[WC] ZnMg, slab model of the (100) surface, about 8 Å thick ({11-20} on the underlying hexagonal axes), with In for the outermost Mg: DOS near EF (about ±0.2 eV) = 0.342 states/eV per atom
[DFT-LDA] (110)-oriented B2 AlRh surface [Pm-3m], 8.5 Å film: DOS near EF (about ±0.2 eV) = 0.428 states/eV per atom
[PBEsol+D3(BJ)] tetragonal SnCuO2 [P4mm]: DOS near EF (about ±0.2 eV) = 0.450 states/eV per atom, average band velocity magnitude at EF = 3.210 10⁵ m/s
[DFT (PBE)] (100)-oriented orthorhombic perovskite RuSrO3 surface, 11.0 Å film: DOS near EF (about ±0.2 eV) = 0.957 states/eV per atom
[DFT (PBEsol)] tetragonal RhLi4H4 [I4/m]: DOS near EF (about ±0.2 eV) = 0.135 states/eV per atom
[DFT (PBE)] L12 MnNi3 [Pm-3m]: DOS near EF (about ±0.2 eV) = 1.036 states/eV per atom, near-EF spin polarization = 10.10 %, largest atomic spin magnetic moment = 3.057 Bohr magnetons [measured: ordered moment 3.18 μB (powder, for Mn, ordered, W = 0.905, neutron diffraction)]
[DFT (PBEsol)] Fe [Fm-3m], (001) surface, 18.7 Å film (remark: doubtful): DOS near EF (about ±0.2 eV) = 1.828 states/eV per atom
[DFT (PBEsol)] VMnC [I-4m2], (100) surface, 7.9 Å film (remark: doubtful): DOS near EF (about ±0.2 eV) = 1.044 states/eV per atom
[PBE+D3(BJ)] monoclinic VHfSe4 [P2/m], two-dimensional crystal, 1 layer: DOS near EF (about ±0.2 eV) = 0.431 states/eV per atom, near-EF spin polarization = 76.95 %, largest atomic spin magnetic moment = 1.205 Bohr magnetons
[DFT-LDA] CrZnTe2 [R-3m] (remark: not the ground state): DOS near EF (about ±0.2 eV) = 0.465 states/eV per atom, average band velocity magnitude at EF = 4.424 10⁵ m/s, near-EF spin polarization = 3.09 %, largest atomic spin magnetic moment = 3.108 Bohr magnetons
[DFT (PBEsol)] (100)-oriented monoclinic FeMnGe2 surface [P21], 13.9 Å film: DOS near EF (about ±0.2 eV) = 0.725 states/eV per atom, near-EF spin polarization = -41.93 %, largest atomic spin magnetic moment = 2.869 Bohr magnetons
[DFT (PBEsol)] (110)-oriented orthorhombic MoB4 surface [Immm], 5.1 Å film: DOS near EF (about ±0.2 eV) = 0.393 states/eV per atom
[DFT (PBE)] (11-20)-oriented rhombohedral TaVC2 surface [R-3m], 7.7 Å film: DOS near EF (about ±0.2 eV) = 0.637 states/eV per atom
[r2SCAN meta-GGA] (001)-oriented tetragonal NbTiN2 surface [I41/amd], 6.4 Å film: DOS near EF (about ±0.2 eV) = 0.491 states/eV per atom
[PW91] InBi [P4/nmm], (100) surface, 5.0 Å film (remark: doubtful): DOS near EF (about ±0.2 eV) = 0.236 states/eV per atom
[DFT (PBEsol)] (110)-oriented tetragonal IrRuSi2 surface [P4/mmm], 14.8 Å film: DOS near EF (about ±0.2 eV) = 0.463 states/eV per atom
[revPBE+D3(BJ)] monoclinic Sn4CuAu3 [C2/m]: DOS near EF (about ±0.2 eV) = 0.327 states/eV per atom
[DFT (PBEsol)] (001)-oriented orthorhombic Pd3Ir2 surface [Immm], 6.8 Å film: DOS near EF (about ±0.2 eV) = 1.669 states/eV per atom
[rev-vdW-DF2] AlIr, slab model of the (110) surface, about 11 Å thick: DOS near EF (about ±0.2 eV) = 0.327 states/eV per atom
[DFT (PBEsol)] (100)-oriented tetragonal TiGeSb surface [P4/nmm], 7.4 Å film: DOS near EF (about ±0.2 eV) = 0.750 states/eV per atom
[DFT (PBE)] MoGeC2 [P3m1], (11-20) surface, 8.0 Å film: DOS near EF (about ±0.2 eV) = 0.322 states/eV per atom
[DFT-LDA] hexagonal NbS2 [P63/mmc], two-dimensional crystal, 5 layers: DOS near EF (about ±0.2 eV) = 0.849 states/eV per atom
[DFT-LDA] (001)-oriented orthorhombic AlAu surface [Pnma], 6.3 Å film: DOS near EF (about ±0.2 eV) = 0.345 states/eV per atom
[DFT (PBE)] (110)-oriented cubic PbGe surface [F-43m], 9.1 Å film (remark: doubtful): DOS near EF (about ±0.2 eV) = 0.192 states/eV per atom